Simulation summary

1. Ta5N6 in P6_3/mcm, #193, neutral N monovacancy, referenced to elemental N: r²SCAN+rVV10 on rescaled r²SCAN geometries (remark: not checked against measurements; the real crystal is probably full of vacancies, unlike this ideal one) formation energy 2.71 eV